Computed values

When the reaction O-H* + O-Zr(NMe2)3* → (O)2Zr(NMe2)2* + HNMe2 (later ligand exchange; following O-H* + Zr(NMe2)4 → O-Zr(NMe2)3* + HNMe2; the grafted Zr is bonded to one O and one OH of the surface) on low-cristobalite SiO2(101) carrying 4.9 single (Q³) SiOH groups per 100 Å² (1.63 nm² supercell) is calculated with r2SCAN+rVV10 (remark: the starting surface has a lower form), the position of the slab's highest filled level on the vacuum scale prior to the reaction step is -4.99 eV, the pre-reaction slab LUMO (vs. vacuum) is -1.20 eV and the change in the supercell dipole moment along the outward surface normal from the pre-reaction surface to the TS is 0.14 e Å.